Calculated properties

Calculations on CCN(a) → CN(a) + C(a), NiSi(111), Ni/Si termination with RPBE//rev-vdW-DF2 (remark: not checked against measurements; the surface itself rearranges) yield a ΔE of reaction with adsorbates at infinite separation of 0.56 eV.
Calculations on the reaction Al(iPr-amd)(CH3)* → Al(CH3)* + iPr-amd* on Al-terminated NiAl(100) (iPr-amd: N,N'-diisopropylacetamidinate) with optB88-vdW//rev-vdW-DF2 (remark: this method puts whole depositions too far uphill) yield a ΔE of reaction with adsorbates at infinite separation of -0.40 eV.
With r2SCAN+rVV10//rev-vdW-DF2, we obtain for bond cleavage in adsorbed MoO2Br2 yielding MoOBr2* + O* on the Mo/Si termination of tetragonal MoSi2(110) (remark: this method puts whole depositions too far uphill) a ΔE of reaction with adsorbates at infinite separation of -0.44 eV.
Calculations on the reaction Si-O + H2 → Si-H + H-O of one molecule with one Si-O bond in amorphous SiO2 of ordinary density, built by bond switching (lowest found in a search over such bonds) with r2SCAN+rVV10 (remark: this method missed its lab check on reaction energies; the glass is a bond-switching model) yield an energy of the product minus that of the free molecule plus the empty glass of 0.23 eV.
Calculations on the etch step *W + *OH + HBr(g) → *W-Br + H2O(g) (HBr turning OH into H2O; once the site has reacted with 1 HBr) on W(110), with half a layer of O in threefold hollows (2×1) (1.13 nm² cell) with RPBE//r2SCAN+rVV10 (remark: not checked against measurements; other bonds change too) yield a reaction energy from the separated reactants to the separated products of -0.58 eV, a best-site net reaction energy including product desorption, relative to the separated reactants of -0.60 eV, a final-state energy before desorption, relative to the separated reactants of -0.69 eV and an energy of the desorbed gaseous product relative to its adsorbed state of 0.10 eV.
Calculations on H2O* + F* → HF* + OH* on Ru(0001) predosed to 11.8 F per nm² (lateral cell area: 1.02 nm²) with optB88-vdW//rev-vdW-DF2 (remark: not checked against measurements; an adsorbed state may be short-lived) yield a ΔE of reaction with adsorbates at infinite separation of 0.48 eV.
Calculations on the etch step (*Ge)(*GeF)2GeF + H(g) → (*GeF)2GeHF + *Ge• (H• breaking the Ge-Ge back bond) on Ge(110) with every top Ge atom bearing a single F (A = 1.36 nm² per surface cell) with rev-vdW-DF2//r2SCAN+rVV10 (remark: not checked against measurements) yield an E(product) − E(separated reactants) of -1.52 eV.
Calculations on the reaction CH3OH* → CH2OH* + H* on Rh(211) precovered with 1.7 (EtCp) per nm² (1.78 nm² cell) with r2SCAN+rVV10//rev-vdW-DF2 (remark: not checked against measurements; the slab's lower magnetic state isn't used) yield a ΔE of reaction with adsorbates at infinite separation of -0.37 eV.